Calculated properties

Rb2BaNpTe4 (P2/m) | r2SCAN+rVV10 | energy above hull: 67 meV/atom | cohesive energy: 3.79 eV/atom | density: 5.29 g/cm³ | formation energy with spin-orbit coupling: -1.442 eV/atom